DFT results

We ran r²SCAN on a neutral Se interstitial in ScZrPSe [R3m] (52-atom cell) and found that its DOS within ~0.4 eV of E_F is 0.350 states/eV per atom.
We ran DFT-LDA on a lead dopant on a bismuth site in PtPdAuBi intermetallic [F-43m, No. 216] (sublattice concentration 1/8) (remark: doubtful) and found that its DOS within ~0.4 eV of E_F is 0.430 states/eV per atom.
We ran OFR2 on Y substituting for Sr in SrMg6Ag2 [P4/mmm] (1 in 4) and found that its DOS within ~0.4 eV of E_F is 0.434 states/eV per atom.
We ran r2SCAN+rVV10+SOC on neutral interstitial carbon in Pd5AuCu2 intermetallic [I4/mmm, No. 139] (calculated in a cell of 32 atoms) and found that its DOS within ~0.4 eV of E_F is 0.707 states/eV per atom.
When Sr3LaPt8 intermetallic [Cm, No. 8] is calculated with r2SCAN+D3(BJ)-ATM+SOC, the DOS within ~0.4 eV of E_F is 0.567 states/eV per atom.
When a nickel dopant on a rhodium site in Hf2RhAl3 intermetallic [R-3m, No. 166] (sublattice concentration 1/4) is calculated with GGA-PBEsol, the DOS within ~0.4 eV of E_F is 0.768 states/eV per atom.
When a neutral platinum vacancy defect in PtAgCu3 intermetallic [I4mm, No. 107] (calculated in a cell of 45 atoms) is calculated with r²SCAN, the DOS within ~0.4 eV of E_F is 0.350 states/eV per atom.
We ran r²SCAN on copper aluminate spinel and found that its DOS within ~0.4 eV of E_F is 0.425 states/eV per atom, its spin polarisation of the electronic states near the Fermi level is -96.56 % and its maximum spin magnetic moment on a single atom is 0.666 μ_B.